zinc oxide (ZnO), silver-vacancy pair (Ag_Zn–Va_Zn), charge +1, spin 1, about C1 symmetry, nucleus: Zn with 4 O at 1.94 to 2.02 Å, 3.97 Å from the atom with the most spin / r²SCAN on HSE06 geometries (remark: the ground state is unsure) / ⁶⁷Zn quadrupolar coupling constant CQ 14.1 MHz / spin-up minus spin-down electron count in the atom's Voronoi cell 0.013 electrons
gallium nitride (GaN), indium-zinc pair (In_Ga–Zn_Ga), charge 0, spin 1/2, about Cs symmetry, nucleus: Zn with 4 N at 1.98 to 2.13 Å, part of the defect, 2.13 Å from the atom with the most spin / DD-PBE0 on HSE06 geometries / ⁶⁷Zn quadrupolar coupling constant CQ 35.9 MHz / spin-up minus spin-down electron count in the atom's Voronoi cell 0.040 electrons